Computed values

1. SrLaTa2O3N3 in P1: r²SCAN maximum e$_{33}$ over all directions 7.33 C/m², maximum longitudinal piezoelectric strain constant 47.2 pC/N, max. shear d coefficient 75.7 pC/N, magnitude of the hydrostatic piezoelectric coefficient d$_{h}$ 27.8 pC/N, longitudinal piezoelectric g constant maximised over direction 55.9 mV m/N, largest squared electromechanical coupling coefficient for thickness vibration 27.8 %
2. TaScO$_{4}$ in Pnc2, No. 30: r²SCAN maximum e$_{33}$ over all directions 2.38 C/m², maximum longitudinal piezoelectric strain constant 12.3 pC/N, max. shear d coefficient 27.8 pC/N, magnitude of the hydrostatic piezoelectric coefficient d$_{h}$ 4.0 pC/N, longitudinal piezoelectric g constant maximised over direction 48.7 mV m/N, largest squared electromechanical coupling coefficient for thickness vibration 8.1 %
3. Al10Si2O19 in Pm: r²SCAN maximum e$_{33}$ over all directions 0.39 C/m², maximum longitudinal piezoelectric strain constant 4.1 pC/N, max. shear d coefficient 4.6 pC/N, magnitude of the hydrostatic piezoelectric coefficient d$_{h}$ 2.1 pC/N, longitudinal piezoelectric g constant maximised over direction 74.8 mV m/N, largest squared electromechanical coupling coefficient for thickness vibration 2.0 %
4. GaSe in P-6m2: r2SCAN+rVV10 and r2SCAN maximum e$_{33}$ over all directions 0.15 C/m², maximum longitudinal piezoelectric strain constant 2.0 pC/N, max. shear d coefficient 3.9 pC/N, magnitude of the hydrostatic piezoelectric coefficient d$_{h}$ 0.0 pC/N, longitudinal piezoelectric g constant maximised over direction 21.1 mV m/N, largest squared electromechanical coupling coefficient for thickness vibration 0.2 %
5. HgCd2SeS2 in Cmc21: r2SCAN+rVV10 and r2SCAN maximum e$_{33}$ over all directions 0.43 C/m², maximum longitudinal piezoelectric strain constant 9.6 pC/N, max. shear d coefficient 20.0 pC/N, magnitude of the hydrostatic piezoelectric coefficient d$_{h}$ 0.5 pC/N, longitudinal piezoelectric g constant maximised over direction 78.0 mV m/N, largest squared electromechanical coupling coefficient for thickness vibration 1.7 %
6. MgRbBO$_{3}$ in P2$_{1}$3, No. 198: r²SCAN maximum e$_{33}$ over all directions 0.01 C/m², maximum longitudinal piezoelectric strain constant 0.2 pC/N, max. shear d coefficient 0.4 pC/N, magnitude of the hydrostatic piezoelectric coefficient d$_{h}$ 0.0 pC/N, longitudinal piezoelectric g constant maximised over direction 4.7 mV m/N, largest squared electromechanical coupling coefficient for thickness vibration 0.0 %
7. Sr2MgSbAs in Cmc21: r2SCAN+rVV10 and r2SCAN maximum e$_{33}$ over all directions 0.40 C/m², maximum longitudinal piezoelectric strain constant 9.9 pC/N, max. shear d coefficient 18.8 pC/N, magnitude of the hydrostatic piezoelectric coefficient d$_{h}$ 1.3 pC/N, longitudinal piezoelectric g constant maximised over direction 75.6 mV m/N, largest squared electromechanical coupling coefficient for thickness vibration 1.9 %
8. CuMnGaS3 in Cm: r2SCAN and HSE06 maximum e$_{33}$ over all directions 0.20 C/m², maximum longitudinal piezoelectric strain constant 2.3 pC/N, max. shear d coefficient 4.6 pC/N, magnitude of the hydrostatic piezoelectric coefficient d$_{h}$ 0.8 pC/N, longitudinal piezoelectric g constant maximised over direction 31.5 mV m/N, largest squared electromechanical coupling coefficient for thickness vibration 0.4 %
9. ZnO: r²SCAN maximum e$_{33}$ over all directions 1.29 C/m², maximum longitudinal piezoelectric strain constant 12.0 pC/N, max. shear d coefficient 16.7 pC/N, magnitude of the hydrostatic piezoelectric coefficient d$_{h}$ 0.1 pC/N, longitudinal piezoelectric g constant maximised over direction 110 mV m/N, largest squared electromechanical coupling coefficient for thickness vibration 8.1 %
10. ABW-type LiZnPO$_{4}$·H$_{2}$O: r²SCAN maximum e$_{33}$ over all directions 0.40 C/m², maximum longitudinal piezoelectric strain constant 6.6 pC/N, max. shear d coefficient 7.7 pC/N, longitudinal piezoelectric g constant maximised over direction 122 mV m/N, maximum squared thickness-shear coupling factor 2.8 %, largest effective transverse piezoelectric coefficient of a clamped film 0.25 C/m²
11. AlCoFeTi in F$\bar{4}$3m, No. 216: r²SCAN maximum e$_{33}$ over all directions 0.45 C/m², maximum longitudinal piezoelectric strain constant 1.5 pC/N, max. shear d coefficient 2.6 pC/N, magnitude of the hydrostatic piezoelectric coefficient d$_{h}$ 0.0 pC/N, longitudinal piezoelectric g constant maximised over direction 3.2 mV m/N, largest squared electromechanical coupling coefficient for thickness vibration 0.1 %
12. VAlAsO$_{6}$ in P4$_{2}$nm, No. 102: r2SCAN+U and HSE06 maximum e$_{33}$ over all directions 0.29 C/m², maximum longitudinal piezoelectric strain constant 0.8 pC/N, max. shear d coefficient 2.0 pC/N, magnitude of the hydrostatic piezoelectric coefficient d$_{h}$ 0.0 pC/N, longitudinal piezoelectric g constant maximised over direction 5.4 mV m/N, largest squared electromechanical coupling coefficient for thickness vibration 0.1 %
13. BeGeAsP in Cc, No. 9: r²SCAN maximum e$_{33}$ over all directions 0.21 C/m², maximum longitudinal piezoelectric strain constant 1.3 pC/N, max. shear d coefficient 1.9 pC/N, magnitude of the hydrostatic piezoelectric coefficient d$_{h}$ 0.6 pC/N, longitudinal piezoelectric g constant maximised over direction 12.4 mV m/N, largest squared electromechanical coupling coefficient for thickness vibration 0.2 %
14. IrBaSbO$_{6}$ in P312, No. 149: r2SCAN and HSE06 maximum e$_{33}$ over all directions 0.15 C/m², maximum longitudinal piezoelectric strain constant 2.1 pC/N, max. shear d coefficient 4.7 pC/N, magnitude of the hydrostatic piezoelectric coefficient d$_{h}$ 0.0 pC/N, longitudinal piezoelectric g constant maximised over direction 18.8 mV m/N, largest squared electromechanical coupling coefficient for thickness vibration 0.1 %
15. HfTe5 in Cm: r2SCAN+rVV10 and r2SCAN maximum e$_{33}$ over all directions 2.08 C/m², maximum longitudinal piezoelectric strain constant 41.6 pC/N, max. shear d coefficient 90.8 pC/N, magnitude of the hydrostatic piezoelectric coefficient d$_{h}$ 18.3 pC/N, longitudinal piezoelectric g constant maximised over direction 92.5 mV m/N, largest squared electromechanical coupling coefficient for thickness vibration 4.8 %
16. AuBrF6 in P21: r2SCAN+rVV10 and r2SCAN maximum e$_{33}$ over all directions 0.10 C/m²
17. CdMgSeS in R3m, No. 160: r2SCAN+rVV10 and r2SCAN maximum e$_{33}$ over all directions 0.34 C/m², maximum longitudinal piezoelectric strain constant 6.4 pC/N, max. shear d coefficient 10.8 pC/N, magnitude of the hydrostatic piezoelectric coefficient d$_{h}$ 0.0 pC/N, longitudinal piezoelectric g constant maximised over direction 89.3 mV m/N, largest squared electromechanical coupling coefficient for thickness vibration 1.8 %
18. Ni$_{3}$TeO$_{6}$ in R3, No. 146: r2SCAN+U and HSE06 maximum e$_{33}$ over all directions 0.38 C/m², maximum longitudinal piezoelectric strain constant 1.8 pC/N, max. shear d coefficient 3.5 pC/N, magnitude of the hydrostatic piezoelectric coefficient d$_{h}$ 1.1 pC/N, longitudinal piezoelectric g constant maximised over direction 22.0 mV m/N, largest squared electromechanical coupling coefficient for thickness vibration 0.6 %
19. SrCaZnBi2 in Cmc21: r2SCAN+rVV10 and r2SCAN maximum e$_{33}$ over all directions 0.81 C/m², maximum longitudinal piezoelectric strain constant 19.9 pC/N, max. shear d coefficient 25.7 pC/N, magnitude of the hydrostatic piezoelectric coefficient d$_{h}$ 4.9 pC/N, longitudinal piezoelectric g constant maximised over direction 83.8 mV m/N, largest squared electromechanical coupling coefficient for thickness vibration 5.3 %
20. FeCo$_{5}$S$_{8}$ in F$\bar{4}$3m, No. 216: r2SCAN+U and HSE06 maximum e$_{33}$ over all directions 0.27 C/m², maximum longitudinal piezoelectric strain constant 2.1 pC/N, max. shear d coefficient 3.6 pC/N, magnitude of the hydrostatic piezoelectric coefficient d$_{h}$ 0.0 pC/N, longitudinal piezoelectric g constant maximised over direction 18.6 mV m/N, largest squared electromechanical coupling coefficient for thickness vibration 0.3 %
21. FeCu$_{2}$GeS$_{4}$ in I$\bar{4}$2m, No. 121: r2SCAN and PBEsol+U maximum e$_{33}$ over all directions 0.01 C/m², maximum longitudinal piezoelectric strain constant 0.1 pC/N, max. shear d coefficient 1.3 pC/N, magnitude of the hydrostatic piezoelectric coefficient d$_{h}$ 0.0 pC/N, longitudinal piezoelectric g constant maximised over direction 1.2 mV m/N, largest squared electromechanical coupling coefficient for thickness vibration 0.0 %
22. WYN$_{3}$ in Ama2, No. 40: r²SCAN maximum e$_{33}$ over all directions 0.95 C/m², maximum longitudinal piezoelectric strain constant 4.5 pC/N, max. shear d coefficient 9.1 pC/N, magnitude of the hydrostatic piezoelectric coefficient d$_{h}$ 1.7 pC/N, longitudinal piezoelectric g constant maximised over direction 24.1 mV m/N, largest squared electromechanical coupling coefficient for thickness vibration 1.8 %
23. FeGa$_{2}$P$_{3}$O$_{12}$ in C2, No. 5: r2SCAN+U and HSE06 maximum e$_{33}$ over all directions 0.25 C/m², maximum longitudinal piezoelectric strain constant 5.7 pC/N, max. shear d coefficient 10.3 pC/N, magnitude of the hydrostatic piezoelectric coefficient d$_{h}$ 0.8 pC/N, longitudinal piezoelectric g constant maximised over direction 109 mV m/N, largest squared electromechanical coupling coefficient for thickness vibration 2.1 %
24. MgMnTi(PO4)3 in Cc: PBEsol+U maximum e$_{33}$ over all directions 0.36 C/m², maximum longitudinal piezoelectric strain constant 2.7 pC/N, max. shear d coefficient 3.7 pC/N, magnitude of the hydrostatic piezoelectric coefficient d$_{h}$ 1.8 pC/N, longitudinal piezoelectric g constant maximised over direction 28.2 mV m/N, largest squared electromechanical coupling coefficient for thickness vibration 0.8 %